Crystal; Symmetry; Case; Method; Remark; Electron effective mass m* [m0]
rhombohedral Mg1 O6 Sn2 Zn1; R3, no. 146; -; LDA; -; 0.26
InSc3O6; Cm; -; PBE; -; 0.70
K2CdF2Cl2; P4/mmm; -; r²SCAN+rVV10; -; 0.49
rhombohedral Sb1 Te3 Tl3; R3m, no. 160; shear strain of +1.5% between the [1-100] and [0001] directions; PBE; -; 0.20
PbTi2SnO6; Fm-3m; -; PBEsol; doubtful; 0.64
tetragonal Br2 Ca1 H2 K2; P4/mmm, no. 123; -; AM05+U; -; 0.83
monoclinic O4 Si1 Sn1; P2, no. 3; -; PBEsol+D3; -; 0.46
rhombohedral BiFeO3; R3c; at 15 GPa; PBEsol+U; -; 1.02